Computed values

PdSi/Si (111) Schottky junction, with interfacial La by r2SCAN with HSE06 band edges (remark: this method failed its lab check) -> electron barrier 0.37 eV, hole barrier 0.75 eV
Si₃Ge (112) [diamond structure (110)] contacted by AlB₂ (0001) by r2SCAN+rVV10 with HSE06 band edges (remark: this method failed a lab check: a barrier's change between two metals on one substrate) -> electron barrier 0.36 eV, hole barrier 0.47 eV
Gd₅Si₃/4H-SiC (0001) Schottky junction by r2SCAN with HSE06 band edges (remark: this method failed its lab check; 4f levels left out) -> electron barrier 1.04 eV, hole barrier 2.09 eV
GaN channel with an amorphous La₀.₇Ta₀.₃O₁.₅₄N₀.₁₇ dielectric by r2SCAN with hybrid band edges (remark: a learned potential made the glass; this method failed a lab check: barrier for electrons) -> electron barrier 1.688 eV
Nb2AlC on diamond(001) by r2SCAN with HSE06 band edges (remark: this method failed its lab check) -> electron barrier 3.86 eV, hole barrier 1.43 eV
BaSiO₃ (001) contacted by W₅Si₃ (101) by r2SCAN+rVV10 with HSE06 band edges (remark: this method failed a lab check: a barrier's change between two metals on one substrate) -> electron barrier 1.58 eV, hole barrier 4.88 eV
Ta₃Au/c-BN (001) Schottky junction by r2SCAN with HSE06 band edges (remark: this method failed its lab check) -> electron barrier 3.45 eV, hole barrier 2.34 eV
Re/ZnTe (001) Schottky junction by r2SCAN with HSE06 band edges (remark: this method failed a lab check: a barrier's change between two contacts on one III–V crystal; this method failed a lab check: a barrier's change between two nitrides or other such compounds on Si or Ge) -> electron barrier 1.66 eV, hole barrier 0.30 eV
HfGeO₄ (001) contacted by LaS (100) by r2SCAN+rVV10 with HSE06 band edges (remark: this method failed a lab check: a barrier's change between two metals on one substrate) -> electron barrier 1.20 eV, hole barrier 5.04 eV
Fm-3m ScAs(100) on I41/amd Mg2NF(001) by r2SCAN+rVV10 with HSE06 band edges (remark: this method failed a lab check: a barrier's change between two metals on one substrate) -> electron barrier 2.08 eV, hole barrier 1.59 eV
Gd on BAs(110) by r2SCAN with HSE06 band edges (remark: this method failed a lab check: a barrier's change between two contacts on one III–V crystal; this method failed a lab check: a barrier's change between two nitrides or other such compounds on Si or Ge; 4f levels left out) -> electron barrier 1.41 eV, hole barrier 0.35 eV
Bi(0001) on CaSnO3(001) (orthorhombic perovskite structure) by r2SCAN+rVV10 with HSE06 band edges -> electron barrier 0.81 eV
Eu on SiGe(001) by r2SCAN with HSE06 band edges -> electron barrier 0.33 eV, hole barrier 0.70 eV
rhombohedral Ga₂O₃ (0001) contacted by SiTe₂ (0001) by r2SCAN+rVV10 with HSE06 band edges (remark: this method failed a lab check: a barrier's change between two metals on one substrate) -> electron barrier 2.60 eV, hole barrier 2.03 eV
P63/mmc Co(0001) on P-62m NaO(10-10) by r2SCAN+rVV10 with HSE06 band edges (remark: this method failed a lab check: a barrier's change between two metals on one substrate) -> electron barrier 0.63 eV, hole barrier 3.35 eV
NiB on Ga2AsSb(110) by r2SCAN with HSE06 band edges (remark: this method failed its lab check) -> electron barrier 0.10 eV, hole barrier 0.32 eV
BaCO₃ (100) contacted by Ta₃B₂ (111) by r2SCAN+rVV10 with HSE06 band edges (remark: this method failed a lab check: a barrier's change between two metals on one substrate) -> electron barrier 2.40 eV, hole barrier 3.86 eV
CsICl₂ (112̄0) contacted by PtSi (101) by r2SCAN+rVV10 with HSE06 band edges (remark: this method failed a lab check: a barrier's change between two metals on one substrate) -> electron barrier 0.91 eV, hole barrier 2.30 eV
SrMg₂Sb₂ (0001) contacted by CoSi₂ (111) by r2SCAN+rVV10 with HSE06 band edges (remark: this method failed a lab check: a barrier's change between two metals on one substrate) -> electron barrier 0.89 eV, hole barrier 0.41 eV
WS₂ (0001) contacted by Fe (110) by r2SCAN+rVV10 with HSE06 band edges (remark: this method failed a lab check: a barrier's change between two metals on one substrate) -> electron barrier 0.70 eV, hole barrier 0.81 eV
MoIr₃/GaN (0001) Schottky junction by r2SCAN with HSE06 band edges (remark: this method failed its lab check) -> electron barrier 1.47 eV, hole barrier 1.68 eV
Cu (111) bonded to orthorhombic perovskite-type SrSnO₃ (001) by r2SCAN+rVV10 with HSE06 band edges -> electron barrier 0.28 eV
Nb₃Rh/H-terminated diamond (001) Schottky junction by r2SCAN with HSE06 band edges (remark: this method failed its lab check) -> electron barrier 4.31 eV, hole barrier 0.98 eV
Pd (001) bonded to scheelite-type HfGeO₄ (001) by r2SCAN+rVV10 with HSE06 band edges -> electron barrier 2.33 eV
RuAl/InP (001) Schottky junction by r2SCAN with HSE06 band edges (remark: this method failed a lab check: a barrier's change between two contacts on one III–V crystal; this method failed a lab check: a barrier's change between two nitrides or other such compounds on Si or Ge) -> electron barrier 0.34 eV, hole barrier 0.99 eV
NbB₂/AlN (0001) Schottky junction by r2SCAN with HSE06 band edges (remark: this method failed its lab check) -> electron barrier 2.85 eV, hole barrier 2.76 eV
GaN channel with an amorphous Si₀.₆Zr₀.₄O₁.₇₁N₀.₁₉ dielectric by r2SCAN with hybrid band edges (remark: a learned potential made the glass; this method failed a lab check: barrier for electrons) -> electron barrier 2.526 eV
SnSe₂ (0001) contacted by TiH₂ (101) by r2SCAN+rVV10 with HSE06 band edges (remark: this method failed a lab check: a barrier's change between two metals on one substrate) -> electron barrier 0.21 eV, hole barrier 1.05 eV
MnSi/AlSb (110) Schottky junction by r2SCAN with HSE06 band edges (remark: this method failed a lab check: a barrier's change between two contacts on one III–V crystal; this method failed a lab check: a barrier's change between two nitrides or other such compounds on Si or Ge) -> electron barrier 0.89 eV, hole barrier 0.68 eV
AgGaSe₂ (103) contacted by Ta₂C (0001) by r2SCAN+rVV10 with HSE06 band edges (remark: this method failed a lab check: a barrier's change between two metals on one substrate) -> electron barrier 0.14 eV, hole barrier 1.25 eV
AlF₃ (0001) contacted by PtTe (0001) by r2SCAN+rVV10 with HSE06 band edges (remark: this method failed a lab check: a barrier's change between two metals on one substrate) -> electron barrier 1.28 eV, hole barrier 9.47 eV
monolayer MoSSe (S side down) on NbSe2 by r2SCAN+rVV10 with HSE06 band edges (remark: this method failed a lab check: a barrier's change between two contacts, against spectra) -> electron barrier 1.133 eV, hole barrier 0.815 eV